According to r²SCAN + spin-orbit coupling, Sr3CaGe2 (Ibam) has a spin splitting of the valence band of 0.00 meV, a valence-band spin-splitting constant of 0.00 eV Å, a conduction-band spin splitting of 0.00 meV and a spin-splitting parameter α of the conduction band of 0.00 eV Å. According to r²SCAN + spin-orbit coupling, CuRhSe2 (R-3m, no. 166) has a spin splitting of the valence band of 0.00 meV, a valence-band spin-splitting constant of 0.00 eV Å, a conduction-band spin splitting of 0.00 meV and a spin-splitting parameter α of the conduction band of 0.00 eV Å. At the r²SCAN + spin-orbit coupling level, Ag7NbS6 (P1, no. 1) shows a spin splitting of the valence band of 54 meV and a conduction-band spin splitting of 0.00 meV. According to r²SCAN + spin-orbit coupling, CaZnBr4 (Cmcm, no. 63) has a spin splitting of the valence band of 0.00 meV, a valence-band spin-splitting constant of 0.00 eV Å, a conduction-band spin splitting of 0.00 meV and a spin-splitting parameter α of the conduction band of 0.00 eV Å.